PBE0-D3(BJ) predicts that gaseous SeMe(iPr) has a shortest Se-C distance, centre to ligand of 1.940 Å, a longest Se–C coordination distance at the Se center of 1.964 Å, an IAO charge on the central Se of 0.11 e and a net Bader charge on the Se center of 0.14 e.
ωB97X-D3(BJ) gives gaseous SeMe(iPr)⁺ (doublet, cation of: isopropyl(methyl)selenium) a distance from the Se centre to the nearest ligand C atom of 1.910 Å, a longest Se–C distance from the central atom to a ligand of 1.948 Å and a θ_C-Se-C of 101 degrees.
ωB97X-D3(BJ) predicts that gaseous Se(CF3)2⁻ (doublet, anion of: bis(trifluoromethyl)selenium) has a distance from the Se centre to the nearest ligand C atom of 1.920 Å, a longest Se–C distance from the central atom to a ligand of 2.649 Å and a θ_C-Se-C of 87 degrees.